First-principles data

1. the reaction CHNH2* → CNH2* + H* on Ir(111): harmonic transition-state theory on RPBE//rev-vdW-DF2 200 °C forward rate constant, log10(k/s⁻¹) 7.0, 300 °C forward rate constant, log10(k/s⁻¹) 8.3, 400 °C forward rate constant, log10(k/s⁻¹) 9.2, 300 °C reverse rate constant per site at unit coverages, log10(k/s⁻¹) 2.5
2. cyclo-CCCH₂CHCCCHCH₂ adsorbed on Rh(211): rev-vdW-DF2 d_min(C–Rh), adsorbate C to surface Rh 2.06 Å, d_max(C-C) within the adsorbate 1.54 Å
3. amorphous In-Ga-Zn-O (In:Ga:Zn = 4:2:3), In atom (bonded to 5 O and 1 H; to 6 O without the defect; 1.94 Å from the defect) at an O vacancy holding one H (charge -1; as H on metal; the missing O was bonded to 2 In and 1 Ga; nearest metals Ga at 1.7 Å, In at 2.1 Å, Zn at 2.7 Å, In at 3.4 Å and Zn at 3.5 Å): HSE06 on r2SCAN geometries (remark: such values missed their lab check, which had only other elements; a learned potential made the glass; it may ionize in a larger cell; metals trap two of the electrons, and in HSE06 such forms are almost never as stable as charge +1; includes a lasting rearrangement of the glass) ¹¹⁵In nuclear quadrupole coupling constant (C_Q) 184 MHz
4. InMe3 adsorbed on amorphous SiO2 with 4.1 OH per nm², coverage 0.69 per nm², intact: ωB97M-V//r2SCAN+rVV10 (remark: the same calculation in r2SCAN+rVV10 missed its lab check; one small patch, and a learned potential made the glass; the surface is metastable, as it has a lower form) binding energy to the surface (negative if bound) -0.85 eV
5. the reaction Al(CH3)2BrCl* → Al(CH3)BrCl* + CH3* on Al-terminated Al3Ti(110): r2SCAN+rVV10//rev-vdW-DF2 (remark: this method puts whole depositions too far uphill) energy change of the surface reaction, each species adsorbed on its own -0.37 eV
6. monoclinic HfO₂, Ir_Hf, N↑ − N↓ equivalent to 0 μB at q = -1 and 1 μB at q = -2: HISS (remark: a lower electronic state was found; one charge is never the lowest (negative U); from an extrapolated curve; such values missed their lab check) reorganization energy in charge state -2, from the optimized geometry of charge state -1 1.84 eV
7. a-InGaZnO₄, O atom (neighbours Ga at 1.84 Å (which has 4 O), In at 2.09 Å (5 O), In at 2.13 Å (4 O); 2.38 Å from the defect) at an O vacancy (charge +1; the missing O was bonded to 2 In, 1 Ga and 1 Zn; nearest metals In at 1.8 Å, In at 2.1 Å, Ga at 2.1 Å, Zn at 2.7 Å and In at 3.1 Å): HSE06 on r2SCAN geometries (remark: a learned potential made the glass) s-like net spin within the atom's PAW radius 0.008 electrons, p-orbital spin population in the atom's PAW sphere 0.076 electrons
8. ZrB₂ [No. 191], diffusion of interstitial copper: PBEsol on r2SCAN geometries (remark: not checked against measurements) in-plane migration barrier, (001) plane 2.26 eV, 3D migration barrier 2.51 eV, true interstitial energy above the ground-state configuration on a host lattice site 2.03 eV, direct interstitial hopping barrier (no intermediate substitutional configuration) 0.23 eV
9. bare Ru(0001), (diisopropylamino)silane adsorbed on a full inhibitor layer of aniline (bound by aniline → C6H6N* + ½ H2; 1.9 per nm²), 1.57 nm² cell: transition-state theory on r2SCAN+rVV10 (remark: not checked against measurements; with estimated vibrations) Arrhenius E_a for molecular desorption at 250 °C 3.40 eV, lg(A/s⁻¹) for desorption of the undissociated molecule, T = 250 °C 18.0, lg(k_des/s⁻¹), molecular desorption, T = 150 °C -22.4, lg(k_des/s⁻¹), molecular desorption, T = 250 °C -14.7, lg(k_des/s⁻¹), molecular desorption, T = 350 °C -9.4
10. amorphous Al₂O₃ surface at a coverage of 7.2 OH per nm², N atom (bonded to 3 C; one of 2 alike) of intact adsorbed 1,3-dimethylimidazol-2-ylidene, surface concentration Γ = 0.90 nm⁻²: r2SCAN on r2SCAN+rVV10 geometries (remark: one small patch, and a learned potential made the glass; the surface is metastable, as it has a lower form) ground-state partial charge on N from Bader analysis -1.32 e, Bader charge of N with the core hole (hole charge included) -1.20 e, number of electrons gained by the adsorbate on core-hole formation from Bader analysis, which overestimates the charge transfer 0.11
11. amorphous In-Ga-Zn-O (In:Ga:Zn = 1:1:4), Zn atom (bonded to 4 O; 3.16 Å from the defect) at interstitial H (charge +1; as a hydroxyl; nearest metals Zn at 2.3 Å, Ga at 2.4 Å, Ga at 2.7 Å, Zn at 2.8 Å and Zn at 3.2 Å): HSE06 on r2SCAN geometries (remark: such values missed their lab check; a learned potential made the glass; includes a lasting rearrangement of the glass) electric quadrupole interaction constant C_Q(⁶⁷Zn) 23.2 MHz
12. a shorted capacitor of wurtzite AlN (0001) between N-ended TiN(111) electrodes, 8 cation planes thick, rock-salt TiN strained to fit the film, abrupt single-domain model: LDA on r2SCAN+rVV10 geometries (remark: not checked against measurements; an electrode reconstructed; sensitive to the k-mesh) out-of-plane electric field in the film (negative when opposite to the polarization) 2.1 MV/cm
13. reaction TiCl4* + SiI3* → TiCl3* + SiClI3* on Si-terminated TiSi(210) (axes b < c < a): harmonic transition-state theory on optB88-vdW//rev-vdW-DF2 (remark: the same calculation in rev-vdW-DF2 missed its lab check on barriers; an adsorbate has partly split; close to its periodic image, so may depend on the cell's size; only an estimate, as no saddle converged) log10 of the site-normalized forward rate constant in s⁻¹ at unit coverages, 200 °C -3.7, log10 of the site-normalized forward rate constant in s⁻¹ at unit coverages, 300 °C -0.8, log10 of the site-normalized forward rate constant in s⁻¹ at unit coverages, 400 °C 1.3, 300 °C reverse rate constant per site at unit coverages, log10(k/s⁻¹) 3.3
14. gas-phase reaction PtCp2 + H2O → PtCp(OH) + CpH: CCSD(T)//PBE0-D3(BJ) (remark: not checked against measurements) reaction enthalpy change, ΔH_rxn (298 K) 111.2 kJ mol⁻¹
15. Si, Ag_Si, N↑ − N↓ equivalent to 2 μB at q = +1 and 1 μB at q = 0: HSE06 (remark: the spin is unsure) mass-weighted lattice relaxation ΔQ between the +1 and 0 charge states 1.65 amu^½ Å, max. atomic displacement, +1/0 0.10 Å
16. CH₃N(CH₃)CH₂CN(CH₃)CH₃/Ni(111): optB88-vdW//rev-vdW-DF2 (remark: the same calculation in rev-vdW-DF2 missed its lab check) ΔE_form with CH₄, NH₃ and H₂ gases as the energy reference 4.67 eV
17. gas-phase reaction Zn(CH2Ph)Cl → ZnCl + CH2Ph: a collision-limit estimate on CCSD(T)//PBE0-D3(BJ) (remark: not checked against measurements) upper bound on log10(k∞/s⁻¹) at 200 °C -12.0, upper bound on log10(k∞/s⁻¹) at 300 °C -6.7, upper bound on log10(k∞/s⁻¹) at 400 °C -2.9
18. AlH(CH₃)₂Cl* + Ti(CH₃)Cl₂* ⟶ Al(CH₃)₂Cl* + TiH(CH₃)Cl₂* step at the Al-terminated γ-TiAl (110) slab: harmonic transition-state theory on rev-vdW-DF2 (remark: this method missed its lab check on barriers; a bond is so stretched that an adsorbate may be little more than its pieces; the saddle is only one stage's, and another may be higher; the barrier may be far too high, as the path may not begin at the reactant's lowest pose; the path may not begin at the reactant's pose; DFT didn't follow the whole path) log10 of the site-normalized forward rate constant in s⁻¹ at unit coverages, 200 °C 8.6, log10 of the site-normalized forward rate constant in s⁻¹ at unit coverages, 300 °C 9.2, log10 of the site-normalized forward rate constant in s⁻¹ at unit coverages, 400 °C 9.6
19. polar orthorhombic (Pca21) Hf0.5Zr0.5O2 with Mg on 3.12% of the cation sites and compensating vacancies on 1.56% of the O sites, (111) film at -2% biaxial strain, one quasi-random Zr16Hf15MgO63 cell: LDA (remark: not checked against measurements) a lattice parameter 5.144 Å, b-axis lattice constant 4.971 Å, c-axis lattice parameter 4.994 Å
20. monoclinic β-Ga₂O₃ (C2/m) with 1.67% of the Ga atoms replaced by Mo (6.3×10²⁰ cm⁻³), periodic supercell, dopant charge state q = 0, site next to 6 O, undoped r2SCAN cell parameters, SOC not included: r2SCAN (remark: not checked against measurements; one dopant per cell can't show mixed charge states) host-band free-carrier count per dopant 0.00
21. *NH₃ + *Br → *NH₂ + *HBr step over N-terminated ε-phase TaN(101̄1): RPBE//rev-vdW-DF2 (remark: not checked against measurements) energy change of the surface reaction, each species adsorbed on its own 1.61 eV
22. heavily doped GaAs (F-43m) with 3.7% substitution of As by C ([C] = 8.1×10²⁰ cm⁻³), neutral dopants in a periodic supercell, undoped r2SCAN lattice parameters, without SOC: r2SCAN (remark: not checked against measurements) E_VBM − E_F 0.236 eV, CBM position above E_F 0.931 eV
23. Rh self-diffusion along the coincidence interface of Rh(111) with Si-terminated 3C-SiC(111), 4:3 coincidence cell, rotation angle 30°, SiC strained by 0.7% and 0.7%: RPBE (remark: the same calculation in r2SCAN missed its lab check; an idealized interface; metastable, as the host can rebuild around the defect; may depend on the cell's width) Rh self-interstitial formation energy 2.85 eV
24. bixbyite In₂O₃, Sc_In, charge 0, on the In site with 6 O at 2.13 to 2.23 Å, atom: In with 6 O at 2.13 to 2.24 Å, 3.4 Å from the defect: r2SCAN ΔSCF (remark: such values missed their lab check, which had only other elements) In 3d BE shift referenced to the same crystallographic site in the pristine host -0.02 eV, In 3d XPS chemical shift vs. the mean of all indium sites in the defect-free crystal -0.01 eV, initial-state term of ΔE_B(In 3d) (defective minus perfect crystal, same site) -0.02 eV, screening contribution to the In 3d binding-energy shift with respect to the corresponding site in the pristine crystal 0.00 eV
25. AlMe2Cl adsorbed on β-Si3N4(0001) with 6.0 NH2 and 6.0 NH per nm², adsorbed without dissociation, 0.67/nm²: ωB97M-V//r2SCAN+rVV10 (remark: not checked against measurements) adsorption energy with respect to 1/2 (AlMe2Cl)2(g) -1.06 eV
26. aqueous cleavage of the Si-H bond of Si(OSiH3)(SiH3)(OH)-H (a cluster model of silicon with oxygen) by OH⁻, associative pathway, 3 additional explicit waters, etchant concentration 1 mol/L: LC-ωPBE-D3(BJ)/SMD//B3LYP-D4 (remark: this method missed its lab check; in ωB97M-V/SMD it lies below a neighboring minimum, so is no barrier from that side) G_rel of the 3rd TS (H transfer, T = 25 °C, zero at separated reactants) 15.9 kJ mol⁻¹
27. gaseous Fe(C6H6), name: (benzene)iron: ωB97X-D3(BJ) Fe partial atomic charge (Hirshfeld) 0.17 e, Hirshfeld charge on the benzene ligand -0.17 e, spin population (Hirshfeld) of the iron atom 2.30, Hirshfeld spin population on the benzene ligand -0.29
28. In-Sb bond breaking by acid hydrolysis (H₃O⁺, aqueous) in the InCl₂(H₂O)-SbH₂ cluster model of InSb, explicit solvation by 3 extra waters, 1 molar etchant, hydrolytic mechanism: ωB97M-V/C-PCM//B3LYP-D4 (remark: this method missed its lab check; the change with temperature is unreliable; the metal has fewer neighbors than in many solids, so may react far more easily than its film; the metal may hold too few waters; ωB97M-V's barriers on metals are below measured ones) log10 of the per-bond transition state theory rate in s⁻¹ at 80 °C in 1 M etchant -7.4, log10 of the per-bond transition state theory rate in s⁻¹ at 160 °C in 1 M etchant -5.5
29. interstitial F in amorphous In-Ga-Zn-O with an In:Ga:Zn atomic ratio of 4:1:1, fluoride site at q = -1, F–In bond lengths 2.08, 2.15 and 2.26 Å, E_F at the CBM, referenced to ½F₂: DD-PBE0 (remark: a learned potential made the glass; not checked against measurements; one site in one model) E^f (q = -1) -3.05 eV
30. the aqueous cleavage of the B-N bond of B(OH)2-NHBH2 (a cluster model of boron nitride) by HF, 3 further explicit waters, etchant at 1 mol/L, associative path: ωB97M-V/C-PCM//B3LYP-D4 (remark: this method missed its lab check) ΔG of the reactant complex vs. separated reactants (25 °C) 21.6 kJ mol⁻¹, Gibbs free energy of the first transition state (B-F bond formation and H transfer) relative to the separated reactants at 25 °C 65.6 kJ mol⁻¹, G(first intermediate, adduct) − G(separated reactants) at 25 °C 43.8 kJ mol⁻¹, ΔG of TS2 vs. separated reactants (H transfer, 25 °C) 71.8 kJ mol⁻¹, ΔG(separated reactants → adduct Int2) at 25 °C 43.1 kJ mol⁻¹, ΔG(separated reactants → product complex) at 25 °C -16.7 kJ mol⁻¹
31. I-covered RuAl(110) at a coverage of 12.0 I atoms/nm², starting from the clean surface, reaction I(g) → I(surface), periodic surface cell, 1.00 nm² in area: r2SCAN+rVV10 (remark: this method missed its lab check; a rebuilt layer, which a real surface needn't reach; r2SCAN+rVV10's magnetism here may be an artefact) coverage-averaged reaction energy, 0 → this coverage -2.39 eV
32. oxygen vacancy near the Al₂O₃/Si(001) interface, in amorphous Al₂O₃, 1.4 Å from interface 1 (Al₂O₃ on the top Si(001) surface), site bonded to 2 Al and 1 Si: HSE06 (remark: one site in one model; a lower structure may be missing; this method missed its lab check) E(+2/+1) − E_V, with E_V of Si 0.00 eV, E_C − E_t (+2/+1, Si) 1.13 eV, thermodynamic transition level ε(+2/+1) relative to the valence band maximum of amorphous Al₂O₃ 2.30 eV, thermodynamic transition level (+2/+1), energy below the conduction band minimum of amorphous Al₂O₃ 3.14 eV